{"formula": "MnP-type nickel monosilicide", "sg": "#62", "case": "biaxially strained by +2% in the (100) plane", "xc": "GGA-PBEsol", "N(E) within ~0.2 eV of EF [states/eV per atom]": 0.265, "average in-plane stress (σxx + σyy)/2 (tensile > 0) [GPa]": 5.300}
{"formula": "VNbC", "sg": "R3m", "xc": "HSE", "N(E) within ~0.2 eV of EF [states/eV per atom]": 0.579, "mean carrier speed at the Fermi energy [10⁵ m/s]": 3.177}
{"formula": "SrZnInAl2", "sg": "Imm2", "xc": "r²SCAN", "N(E) within ~0.2 eV of EF [states/eV per atom]": 0.208, "unscreened plasma energy averaged over polarisation directions [eV]": 4.584, "direction-averaged ρλ [10⁻¹⁶ Ω m²]": 23.06}
{"formula": "intermetallic Nb3Mo5", "sg": "#229", "xc": "GGA-PBEsol", "N(E) within ~0.2 eV of EF [states/eV per atom]": 0.496, "polycrystalline shear modulus in the Voigt-Reuss-Hill approximation [GPa]": 100.8, "polycrystalline Young's modulus (Hill) [GPa]": 266.2, "stiffness matrix element C11 [GPa]": 438.9, "stiffness matrix element C12 [GPa]": 150.7, "stiffness matrix element C44 [GPa]": 79.12}